First-principles data

beta-MoB [Cmcm] by r²SCAN → energy of formation -0.5 eV per atom [measured: MoB (phase not stated): formation enthalpy = -21 kcal/mol (298 K)]
WAl4 [Cm] by r²SCAN (remark: the crystal is unstable) → energy given off on taking up F2 10.34 eV per molecule
La3FeInS7 [P63] by HSE → theoretical band gap 2.6 eV
monoclinic Ga$_2$Ti$_7$O$_6$(111) slab [No. 12] by r²SCAN → work function 3.7 eV
tetragonal LiScO$_2$ [No. 141] by the RPA on the volume (on r2SCAN's orbitals) → volume by the RPA 10.15 Å³ per atom
orthorhombic CuPS [No. 62] by r²SCAN → mass that the first step gives off as S 5.1 %
V$_2$CAs MAX phase(0001) slab by r²SCAN → work function 5.5 eV
alpha-SnS by the RPA on formation and cohesion (on r2SCAN's orbitals) (remark: from white Sn) → formation energy by the RPA -0.548 eV per atom [measured: formation enthalpy = -24 kcal/mol (298 K)]
θ-Al2O3 [C2/m] by r²SCAN → net moment 0.0 μB per atom
orthorhombic CoAlGe(010) slab [No. 62] by r²SCAN → work function 4.8 eV
trigonal ZnHfN$_2$ [No. 156] by the RPA on formation and cohesion (on r2SCAN's orbitals) → cohesive energy by the RPA 5.35 eV per atom, formation energy by the RPA -1.10 eV per atom
monoclinic Sc$_3$RhC$_4$(100) slab [No. 12] by r²SCAN → surface energy 1.8 J/m²